We ran r2SCAN+rVV10 on Cs4EuSn3Se9 (R3) and found that its site-projected magnetic moment of Eu is 6.79 Bohr magnetons.

When LaMg2Bi3 (Pmc2_1) is calculated with r2SCAN+rVV10, the DOS at E_F is 0.11 per eV per atom.

When Rb2NbF6 (P-3m1) is calculated with r²SCAN, the EFG V_zz (Rb) is -2.50 ×10²¹ V/m², the η of the EFG at Rb is 0.00, the magnitude of C_Q(Rb) is 8.08 MHz, the highest NQR transition frequency for Rb is 4.04 MHz, the EFG V_zz (Nb) is -9.23 ×10²¹ V/m² and the η of the EFG at Nb is 0.00.

When ThHfN2Te (P2_1/m) is calculated with r²SCAN, the heat of formation is -1.8 eV atom⁻¹.